First-principles data

Q: What does PBE0 give for RbTlEr4Ta2W4O24 [P2]?
A: The high-frequency dielectric constant is 3.94, the lowest optical phonon frequency ω_opt(Γ) is 32 cm-1 and the highest zone-centre phonon wavenumber with the longitudinal-optical (LO) correction is 1008 cm-1.

Q: What does HSE06 give for Ti3AlZn3LaO12 [R-3, #148]?
A: The high-frequency dielectric constant is 5.08, the lowest optical phonon frequency ω_opt(Γ) is 40 cm-1 and the highest zone-centre phonon wavenumber with the longitudinal-optical (LO) correction is 770 cm-1.

Q: What does r2SCANh give for Pb3W2O9 [C2]?
A: The high-frequency dielectric constant is 5.07, the lowest optical phonon frequency ω_opt(Γ) is 27 cm-1 and the highest zone-centre phonon wavenumber with the longitudinal-optical (LO) correction is 942 cm-1.

Task: estimate the HSEsol result for Ga2Hg3Ag2S2Cl6 [P-1, #2].
Answer: high-frequency dielectric constant 4.22, lowest optical phonon frequency ω_opt(Γ) 13 cm-1 and highest zone-centre phonon wavenumber with the longitudinal-optical (LO) correction 397 cm-1

Task: estimate the r²SCAN result for AlBa3O4F [I4/mcm, #140].
Answer: high-frequency dielectric constant 3.50, lowest optical phonon frequency ω_opt(Γ) 35 cm-1 and highest zone-centre phonon wavenumber with the longitudinal-optical (LO) correction 771 cm-1

Task: estimate the r²SCAN result for TaAl2LiN4 [Pmn2_1, #31].
Answer: high-frequency dielectric constant 4.89, lowest optical phonon frequency ω_opt(Γ) 136 cm-1 and highest zone-centre phonon wavenumber with the longitudinal-optical (LO) correction 926 cm-1

Task: estimate the HSE06 result for MoB2O6 [C2, #5].
Answer: high-frequency dielectric constant 2.28, lowest optical phonon frequency ω_opt(Γ) -25 cm-1 and highest zone-centre phonon wavenumber with the longitudinal-optical (LO) correction 1506 cm-1

Q: What does HSE06, on the structure from r2SCAN+U give for copper(II) tantalate (CuTa2O6) [P2_1/c, #14]?
A: The high-frequency dielectric constant is 4.91.

Task: estimate the r2SCANh result for Ti4BiCa2NaO12 [Pm, #6].
Answer: high-frequency dielectric constant 5.02, lowest optical phonon frequency ω_opt(Γ) 69 cm-1 and highest zone-centre phonon wavenumber with the longitudinal-optical (LO) correction 857 cm-1

Task: estimate the r²SCAN result for TaCoSmNaO6 [Pmn2_1, #31].
Answer: high-frequency dielectric constant 6.12, min. optical phonon freq. 71 cm-1, highest zone-centre phonon wavenumber with the longitudinal-optical (LO) correction 934 cm-1, maximum principal refractive index n_max 2.57 and largest principal Born effective charge of Ta 9.24 e

Task: estimate the r²SCAN result for La2Ta3O8S2 [Pnnm].
Answer: high-frequency dielectric constant 5.72, lowest optical phonon frequency ω_opt(Γ) 57 cm-1, highest zone-centre phonon wavenumber with the longitudinal-optical (LO) correction 932 cm-1, lowest IR-active phonon frequency 81 cm-1 and birefringence in the static limit 1.27

Task: estimate the HSEsol result for AuAgI2 [C2/c, #15].
Answer: high-frequency dielectric constant 5.32, lowest optical phonon frequency ω_opt(Γ) 25 cm-1 and highest zone-centre phonon wavenumber with the longitudinal-optical (LO) correction 206 cm-1